Within r2SCAN, V migration by the interstitial mechanism in Ti3SiC2 (P63/mmc) is found to have a Bader charge of V in the lowest-energy configuration of 0.21 e, a magnetic moment of the vanadium atom in the minimum-energy configuration of 1.29 μB, a relaxation volume in the lowest-energy state of 12.5 Å³, a minimum V-Si distance in the ground state of 2.31 Å and a minimum V-Ti distance in the ground state of 2.50 Å.
Within HSE06, the Sn–Al complex (SnSi–AlSi) in alpha-quartz SiO2 (P3_221) (spin-polarized, total moment 1 μB at charge state 0 and 0 μB at charge state -1) (remark: the pair isn't bound at some charges; such values missed their lab check) is found to have a reorganisation energy λ for q = 0, starting at the q = -1 equilibrium geometry of 0.94 eV, a Huang–Rhys factor in charge state 0, starting from the geometry of charge state -1 of 23, an accepting-mode phonon energy ħΩ for charge state 0, along the 0/-1 configuration coordinate of 29 meV, a reorganisation energy λ for q = -1, starting at the q = 0 equilibrium geometry of 1.28 eV, a Huang–Rhys factor in charge state -1, starting from the geometry of charge state 0 of 30 and an accepting-mode phonon energy ħΩ for charge state -1, along the 0/-1 configuration coordinate of 35 meV.
Within r2SCAN+rVV10//rev-vdW-DF2, CH3CH(CH3)NCH adsorbed on the (010) surface of NiSi with mixed Ni/Si termination (lattice parameters b < a < c) (remark: the same calculation in rev-vdW-DF2 missed its lab check) is found to have an E_form (ref. CH4(g), NH3(g), H2(g)) of 2.59 eV.
An O atom (bonded to 2 Si at 1.61 to 1.62 Å with an angle of 132°; 4.5 Å from the defect's centre; 0.5 Å into the amorphous SiO2 from the interface) at In on Si's site with added H (charge 0; 3.2 Å into the Si from the interface) in a stack of SiO2 on Si(001) was studied in HSE06 ΔSCF (remark: atoms' shifts narrowly missed their lab check; one small model of the interface), where its O 1s BE shift vs. the same atom without the defect equals 0.16 eV.
Within HSE06 on r2SCAN geometries, an In atom (bonded to 6 O at 2.12 to 2.23 Å) (the lower in coupling of 2 such) in amorphous In2O3 (defect-free, quenched sample 6) (remark: such values missed their lab check, which had only other elements; a learned potential made the glass; the sign means little, as η is near 1) is found to have a ¹¹⁵In NMR quadrupolar coupling parameter C_Q of -126 MHz.
A substitutional Os impurity at the Hf site (OsHf) in baddeleyite-type HfO2 (charge +3, spin 1/2, about C1 symmetry, nucleus: O with 1 Os at 1.96 Å and 2 Hf at 2.14 to 2.16 Å, 1.96 Å from the atom with the most spin) was studied in HSE06, where its ¹⁷O A_iso equals -1.45 MHz, its anisotropic ¹⁷O hyperfine coupling constant b (A∥ = a + 2b) equals -6.18 MHz, its oxygen-17 quadrupole coupling constant (QCC) equals -7.08 MHz, its asymmetry of the EFG tensor equals 0.25, its Voronoi spin population of the atom equals 0.021 electrons and its p-orbital spin population in the atom's PAW sphere equals 0.011 electrons.
Within PBEsol, C on N's site next to a vacancy of N in BN (F-43m) (in the lowest form on its migration path) (remark: not checked against measurements) is found to have an algebraically smallest eigenvalue of Pij, the elastic dipole tensor, in the 0 charge state (positive if the crystal expands) of 0.1 eV, a second-largest principal component of the elastic dipole tensor for charge state 0 (positive if the defect expands the lattice) of 1.1 eV and a largest principal value of the elastic dipole tensor in charge state 0 (positive for lattice expansion) of 3.8 eV.
An O atom (bonded to 2 O) of intact adsorbed O3 on adsorbate-free Cu(100) (adsorbed at a surface density of 0.99 × 10¹⁴ per cm²) was studied in r2SCAN on r2SCAN+rVV10 geometries (remark: at best metastable, as a reacted form is lower), where its ground-state Bader charge of O equals -0.04 e, its q_Bader(O) with the core hole (hole charge included) equals -0.05 e and its gain in QTAIM electron population of the adsorbate due to the core hole (exaggerates the charge transfer) equals 0.82.
Within r2SCAN+rVV10//rev-vdW-DF2, the reaction Rh(EtCp)(cod)* + O* → Rh(cyclo[C(CHCH3)CHCHCHCH])(cod)* + OH* on Rh(111) precovered with 7.6 O per nm² (1.57 nm² cell, cod: 1,5-cyclooctadiene) (remark: the same calculation in rev-vdW-DF2 missed its lab check on clean surfaces' barriers; the layer has a lower arrangement that the search missed; the search may have missed a lower arrangement of the layer; the slab's lower magnetic state isn't used; it binds differently on the clean surface; the clean surface's cell may differ in width) is found to have a change in transition-state energy from the clean surface, with both energies relative to the gas of 0.97 eV.
Within collision-limit rate theory on PBE0-D3(BJ)//ωB97X-D3(BJ), the exchange reaction TiH2Cl2(g) + SiH4(g) → TiH3Cl(g) + SiH3Cl(g) (remark: not checked against measurements; no saddle was found, and the real rate may be far lower; the pair may lose H2 instead; one step's saddle wasn't found in DFT) is found to have a log10 of an upper limit on the rate constant (cm³ molecule⁻¹ s⁻¹) at 100 °C in the high-pressure limit of -26.2, a log10 of an upper limit on the rate constant (cm³ molecule⁻¹ s⁻¹) at 200 °C in the high-pressure limit of -22.5, a log10 of an upper limit on the rate constant (cm³ molecule⁻¹ s⁻¹) at 300 °C in the high-pressure limit of -20.1 and a log10 of an upper limit on the rate constant (cm³ molecule⁻¹ s⁻¹) at 400 °C in the high-pressure limit of -18.3.
an Al vacancy near the interface of SiO2 on the polar faces of Al0.25Ga0.75N (3.9 Å into the Al0.25Ga0.75N from interface 2, the N face, (000-1), of Al0.25Ga0.75N against SiO2, at a site bonded to 4 N) was studied in TASK (remark: one site in one model; a metastable level in HSE06; not converged with the cell's size; the same calculation in HSE06 missed its lab check), where its thermodynamic charge-state transition energy (-1/-2) from the valence band top of Al0.25Ga0.75N equals 1.09 eV.
a free-standing wurtzite (P6_3mc) ZnO(0001) slab with 7 cation layers (2×2 slab, 2 OH⁻ on the positive face and 2 H⁺ on the negative face, 1 Ca on the Zn sublattice per 36 Å² cell, in the outermost cation layer next to the H⁺-covered face) was studied in PBEsol on r2SCAN+rVV10 geometries (remark: not checked against measurements), where its solution energy (taking up rock-salt CaO and giving off wurtzite ZnO) equals 0.492 eV per Ca.
[TeOCl(OH)2(H2O)]- (solvent: water) (distorted square pyramid, spin multiplicity 1) was studied in ωB97M-V/SMD//B3LYP-D4 with no outer waters, where its highest occupied MO energy equals -9.218 eV, its lowest unoccupied MO energy (orbital may be spatially diffuse) equals 0.649 eV, its gas-to-solution transfer energy (continuum solvent model) equals -333.2 kJ/mol and its μ about the COM equals 11.95 D.
The reaction ScI* + F* + HI(g) → ScI2* + HF(g) at a top Sc atom (originally bonded to 5 F) on five-coordinate site of ScF3(100) (1.62 nm^2 surface supercell) was studied in HSE06-D3(BJ)//r2SCAN+rVV10 (remark: not checked against measurements; a state may be metastable; includes a rearrangement of the surface), where its ligand-uptake reaction energy equals 0.05 eV.
Within RPBE ΔSCF on r2SCAN+rVV10 geometries, a Cl atom (bonded to Ir of the surface; one of 4 alike) of intact adsorbed SnCl4 on bare Ir(111) (coverage 0.98 per nm²) (remark: not checked against measurements; partly dissociated, with a bond stretched by over 18%; at best metastable, as a reacted form is lower) is found to have a Cl 2p3/2 binding energy shift relative to Cl bonded to Sn in gas-phase SnCl4 (work function of the adsorbate-free surface added) of -3.22 eV.
Within PBEsol on HSE06 geometries, a substitutional Rh impurity at the Zn site (RhZn) in ZnO (0 charge state, S = 3/2, near-C3v symmetry) is found to have a sum of O atomic spin populations of 0.75 electrons, a sum of Rh atomic spin populations of 2.13 electrons and a sum of Zn atomic spin populations of 0.12 electrons.